DFT results

Q: What does r²SCAN give for Au1 Co2 Fe2 Ti1 (#44) (remark: doubtful)?
A: The average distance between Fe and its 6 nearest neighbours is 2.402 Å.